Computed values

compound	case	theory	remark	ionization potential [eV]
Pt₂SSe₃	freestanding sheet	DFT-PBEsol	doubtful	5.64